Calculated properties

We ran r2SCAN+rVV10 on C8H16N2O6Zn (P2_1/c) and found that its mean electron mass is 5.60 electron masses.
We ran DFT (r2SCAN) on Ti2Pd3Au4 (C2/m) and found that its calculated band gap is 0.00 eV.
When Th2Rh3IrSi4 (P-4m2) is calculated with hybrid DFT (HSE06), the calculated band gap is 0.00 eV.
We ran r2SCAN+rVV10 on PaOTeI (R3m) and found that its hole mass (in the ab plane) is 0.75 m_e and its hole mass (along c) is 3.3 m_e.
When Sr2IrPt3Sb4 (P-4m2) is calculated with DFT (r2SCAN), the mean Bader charge (Sr) is 1.45 e, the mean Bader charge (Ir) is -0.95 e, the mean Bader charge (Pt) is -1.10 e and the mean Bader charge (Sb) is 0.33 e.
We ran DFT (r2SCAN) on Y4TiCo5 (P4/mmm) and found that its interband ε2 (0.5 eV) is 25, its interband ε2 (0.75 eV) is 11, its interband ε2 (1 eV) is 10, its interband ε2 (1.25 eV) is 14, its interband ε2 (1.5 eV) is 16 and its interband ε2 (2 eV) is 21.
When Sr3GeP4 (Pnma) is calculated with r2SCAN+rVV10, the elastic constant (C11) is 86.5 GPa, the elastic constant (C12) is 34.8 GPa, the elastic constant (C13) is 16.5 GPa, the elastic constant (C22) is 99.6 GPa, the elastic constant (C23) is 25.3 GPa and the elastic constant (C33) is 91.9 GPa.
We ran DFT (r2SCAN) on NdScSi (I4/mmm) and found that its shear modulus is 48.7 GPa, its Young's modulus is 119 GPa, its Poisson ratio is 0.22, its density is 4.91 g/cm³, its hydrostatic bulk modulus is 71.7 GPa and its universal anisotropy index is 0.24.
When RuAsSe (P2_1/c) is calculated with DFT (r2SCAN), the electron mass (at 9° from [101]) is 0.81 m_e, the electron mass (at 8° from [10−1]) is 2.5 m_e and the electron mass (along b) is 3.7 m_e.
We ran DFT (r2SCAN) on AgBi2IrO8 (Cmmm) and found that its nearest neighbours (Ir–O) is 1.92 Å, its nearest neighbours (Ag–O) is 2.03 Å and its nearest neighbours (Bi–O) is 2.19 Å.
We ran DFT (r2SCAN) on Zr2Pt3Au3 (R32) and found that its reflectance (450 nm) is 48 %, its reflectance (550 nm) is 51 %, its reflectance (633 nm) is 52 % and its reflectance (650 nm) is 52 %.
We ran DFT (r2SCAN) on GdPdCd (P-62m) and found that its resistivity times mean free path along worst axis is 23.9 ×10⁻¹⁶ Ω m² and its spin polarisation of current is 8 %.
We ran DFT (r2SCAN) on Ni2MnSe4 (C2/m) and found that its mean Bader basin volume (Ni) is 10.9 Å³, its mean Bader basin volume (Mn) is 11.0 Å³ and its mean Bader basin volume (Se) is 23.8 Å³.
When Ba3MgSn3 (C2/m) is calculated with DFT (r2SCAN), the plasma frequency is 0.79 eV, the rms Fermi velocity is 2.56 ×10⁵ m/s, the resistivity times mean free path is 213 ×10⁻¹⁶ Ω m², the lowest plasma frequency is 0.54 eV, the highest plasma frequency is 1.00 eV and the resistivity times mean free path along best axis is 142 ×10⁻¹⁶ Ω m².
We ran DFT (r2SCAN) on Y2NiAl3 (P63/mmc) and found that its volume is 18.8 Å³ per atom.
We ran r2SCAN + spin-orbit coupling on Cs2RbSb2Cl9 (P-3m1) and found that its valence spin splitting is 0.00 meV, its valence spin splitting coefficient α is 0.00 eV Å, its conduction spin splitting is 0.00 meV and its conduction spin splitting coefficient α is 0.00 eV Å.
When MgSb4Te7 (P-3m1) is calculated with r2SCAN+rVV10 shifted to the HSE06 gap, the calculated onset above band gap is 0.12 eV, the onset of direct absorption at 10 per μm is 1.05 eV, the direct absorption at 589 nm is 82 per μm and the efficiency of an ideal solar cell 0.5 μm thick by direct absorption is 16.9 %.
We ran r2SCAN+rVV10 on Ag2TeSeS2 (Cc) and found that its field gradient Vzz (Te) is -28.7 ×10²¹ V/m², its field gradient's asymmetry (Te) is 0.35, its field gradient Vzz (Se) is 43.2 ×10²¹ V/m² and its field gradient's asymmetry (Se) is 0.14.
We ran r2SCAN+rVV10 shifted to the HSE06 gap on C12H12N4O2S (P-1) and found that its onset of direct absorption at 1 per μm is 3.00 eV, its calculated onset above band gap is 0.03 eV, its onset of direct absorption at 10 per μm is 3.13 eV, its direct absorption at 589 nm is 0.00 per μm and its efficiency of an ideal solar cell 0.5 μm thick by direct absorption is 4.5 %.
When Y(SeO3)2 (P2_1/c) is calculated with DFT (r2SCAN), the energy of formation is -1.63 eV per atom.
We ran DFT (r2SCAN) on Eu3Pt2 (R-3) and found that its mean Bader basin volume (Eu) is 22.8 Å³ and its mean Bader basin volume (Pt) is 33.1 Å³.
We ran DFT (r2SCAN) on RhSbO4 (P2_1/c) and found that its mean electron mass is 0.99 electron masses.
We ran r2SCAN+U on MnV3Sb2(PO4)6 (P1) and found that its energy above hull is 63 meV/atom, its density is 3.58 g/cm³ and its formation energy with spin-orbit coupling is -2.327 eV/atom.
When KLiCd3O4 (Cm) is calculated with hybrid DFT (HSE06), the calculated least direct gap is 2.04 eV and the calculated band gap with spin-orbit coupling is 2.04 eV.
We ran r2SCAN+U on Sr8V6O19 (C2) and found that its bulk over shear modulus is 1.75, its longitudinal sound speed is 6.94 km/s, its transverse sound speed is 3.95 km/s, its mean sound speed is 4.39 km/s, its Debye temperature is 559 K and its minimum lattice thermal conductivity is 1.5 W/(m K).
When CsCuSeBr6 (C2) is calculated with hybrid DFT (HSE06), the calculated band gap is 1.84 eV.
We ran r2SCAN+U on Mg7NiSi4O16 (P-1) and found that its electron mass (at 7° from the normal to the ac plane) is 27 m_e and its electron mass (at 7° from a) is 33 m_e.
When BiFeO4 (I41md) is calculated with hybrid DFT (HSE06), the sizes of the largest moments within atomic spheres (Fe) is 4.04 μB.
We ran DFT (r2SCAN) on CaLa2IrO6 (P2_1/c) and found that its gap slope with pressure is -3.7 meV/GPa, its calculated gap slope with log volume is 0.56 eV, its calculated least direct gap slope with log volume is 0.09 eV, its log moment slope with log volume is 0.10 and its hydrostatic bulk modulus is 153 GPa.
We ran DFT (r2SCAN) on ZrTi2Ge (Cmcm) and found that its mean Bader basin volume (Zr) is 16.5 Å³, its mean Bader basin volume (Ti) is 15.1 Å³ and its mean Bader basin volume (Ge) is 25.5 Å³.
When manganese(III) oxychloride (P2_1/m) is calculated with r2SCAN+U+rVV10, the mean Bader charge (Mn) is 1.76 e, the mean Bader charge (O) is -1.18 e and the mean Bader charge (Cl) is -0.58 e.
We ran DFT (r2SCAN) on KGaCr2O8 (C2/m) and found that its shear modulus is 21.7 GPa, its Young's modulus is 53.7 GPa, its Poisson ratio is 0.24, its density is 3.19 g/cm³, its hydrostatic bulk modulus is 26.8 GPa and its universal anisotropy index is 1.8.